{"compound": "wurtzite ZnO", "system": "N at the O position", "method": "r2SCAN", "ΔEf of the defect at midgap under optimal growth conditions for its formation [eV]": 2.36}